Computed values

* rhombohedral ordered Zr0.75Ti0.25N (R-3m): linear response in r2SCAN electron-phonon coupling constant λ 0.83